Simulation summary

According to DFT-PBEsol, a neutral nitrogen monovacancy (V_{N}) (next to 2 Al and 4 Sc) in ordered Sc0.5Al0.5N (space group Cmmm) (under +1.6% of biaxial strain in the (110) plane ({100} on the underlying cubic axes), 32-atom cell) has a mean outward shift of the defect site's first shell of neighbours of 0.060 Å and a largest shift of a host atom of 0.121 Å.